First-principles data

formula  case  method  remark  forward barrier E<sub>a</sub>,fwd, referenced to the adsorbed reactant [eV]  ΔE<sub>TS</sub> relative to the clean surface (gas-phase reference for both) [eV]
reaction Mo(C6H6)2* → Mo(cyclo[CCHCHCHCHCH])(C6H6)* + H* on Mo(110) precovered with 1.7 C6H6 per nm²  1.75 nm² of surface per periodic cell  r2SCAN+rVV10//rev-vdW-DF2  the same calculation in rev-vdW-DF2 missed its lab check on clean surfaces' barriers  0.74  0.53